Computed values

formula	symmetry	theory	volume per atom [Å3/atom]
Fe-Ru compound FeRu<sub>3</sub>	No. 194	PET-OMat-S (machine-learned potential)	12.9